First-principles data

| Formula | Space group | Case | Functional | Remark | Lowest optical phonon at the zone centre (negative if imaginary) [cm⁻¹] |
|---|---|---|---|---|---|
| Sn2CuAu2Co | Immm | [100] axis strained uniaxially by -0.75% | PBEsol | not the ground state | 51.94 |